DFT results

G0W0@r²SCAN predicts that Ta3NbC4 [Cmmm] has a G0W0 quasiparticle lifetime of electrons 2 eV above the Fermi level of 9.3 fs, an inelastic mean free path of electrons at 2 eV from one-shot GW of 6.4 nm, an inelastic mean free path of electrons at 5 eV from one-shot GW of 1.7 nm, a G0W0 hole lifetime at 2 eV of 13.0 fs and a hole λ_inel (2 eV, G₀W₀) of 9.1 nm.
G0W0@r²SCAN predicts that Th5BS4 [I4/m] has a G0W0 quasiparticle lifetime of electrons 2 eV above the Fermi level of 8.3 fs, an inelastic mean free path of electrons at 2 eV from one-shot GW of 0.9 nm, an inelastic mean free path of electrons at 5 eV from one-shot GW of 0.2 nm, a G0W0 hole lifetime at 2 eV of 3.9 fs and a hole λ_inel (2 eV, G₀W₀) of 1.01 nm.